DFT results

Sb2TeS2 (Pnma, #62) | r2SCAN+rVV10 | elastic shear modulus: 11 GPa | modulus of elasticity in tension: 28 GPa
CaCu5-type GdFe5 (P6/mmm, #191) | r2SCAN | elastic shear modulus: 63 GPa | modulus of elasticity in tension: 160 GPa
Fe8Al2Si (C2/m, #12) | PBEsol | elastic shear modulus: 100 GPa | modulus of elasticity in tension: 258 GPa
PbMg8Zn3Te12 (P1) | r2SCAN+rVV10 | elastic shear modulus: 11 GPa | modulus of elasticity in tension: 29 GPa
MAX-phase Mo2GaC | LDA | elastic shear modulus: 106 GPa | modulus of elasticity in tension: 274 GPa
KNaMg3O4 (Cm, #8) | r2SCAN | elastic shear modulus: 39 GPa | modulus of elasticity in tension: 101 GPa
AlSiSe (R-3m, #166) | r2SCAN | elastic shear modulus: 19 GPa | modulus of elasticity in tension: 46 GPa
V2Pt3 (I4/mmm, #139) | PBEsol | elastic shear modulus: 132 GPa | modulus of elasticity in tension: 341 GPa
PbGe7 (P-43m, #215) | LDA | elastic shear modulus: 37 GPa | modulus of elasticity in tension: 93 GPa
Zr2BTe (P63/mmc) | r2SCAN | elastic shear modulus: 86 GPa | modulus of elasticity in tension: 209 GPa
Y2Co2Ga (Immm, #71) | r2SCAN | elastic shear modulus: 37 GPa | modulus of elasticity in tension: 98 GPa
Bi6VO12 (R-3, #148) | r2SCAN+rVV10 | elastic shear modulus: 21 GPa | modulus of elasticity in tension: 59 GPa
BaTl8 (I4/mmm, #139) | r2SCAN+rVV10 | elastic shear modulus: 9 GPa | modulus of elasticity in tension: 24 GPa
CuGa3(NO2)4(NO3)16 (C2, #5) | r2SCAN+rVV10 | elastic shear modulus: 9 GPa | modulus of elasticity in tension: 23 GPa
jacobsite (manganese ferrite) | r2SCAN+U | elastic shear modulus: 65 GPa | modulus of elasticity in tension: 173 GPa
Ni2ScSbO6 (R3, #146) | r2SCAN | elastic shear modulus: 90 GPa | modulus of elasticity in tension: 234 GPa
spherocobaltite (cobalt carbonate) | r2SCAN | elastic shear modulus: 61 GPa | modulus of elasticity in tension: 158 GPa
LaAu3Si2 (Cmcm, #63) | r2SCAN+rVV10 | elastic shear modulus: 45 GPa | modulus of elasticity in tension: 120 GPa
Sr2CoSi2O7 (P-421m) | r2SCAN | elastic shear modulus: 42 GPa | modulus of elasticity in tension: 110 GPa
Nb4MoSn2Si (I4/mcm) | r2SCAN | elastic shear modulus: 86 GPa | modulus of elasticity in tension: 223 GPa
Li3CrV2O6 (C2/m) | r2SCAN+U+rVV10 | elastic shear modulus: 87 GPa | modulus of elasticity in tension: 215 GPa
HfZr3C2 (P-3m1) | r2SCAN | elastic shear modulus: 53 GPa | modulus of elasticity in tension: 139 GPa
LaFeGe (P-1, #2) | r2SCAN | elastic shear modulus: 28 GPa | modulus of elasticity in tension: 72 GPa
Y3ScO (Pm-3m, #221) | r2SCAN+rVV10 | elastic shear modulus: 39 GPa | modulus of elasticity in tension: 98 GPa